HSE06 run on Ca2SnSe4 (Pbam), (010) surface, 11.7 Å film finished: theoretical smallest direct gap = 1.517 eV
r²SCAN+rVV10 run on monoclinic TiHf2C2 (C2/m), (001)-oriented surface, slab thickness = 11.7 Å finished: work function = 2.90 eV
BEEF-vdW run on monoclinic Cu4Au2Pt3 (C2/m), (100)-oriented surface, slab thickness = 12.0 Å (remark: doubtful: it includes the strain energy of another functional's geometry) finished: surface energy = 1.45 J/m2
HSE06 run on triclinic Ta2Sr4PN5 (P1), dopant pair: middle finished: shortest distance between the two P atoms = 4.828 Å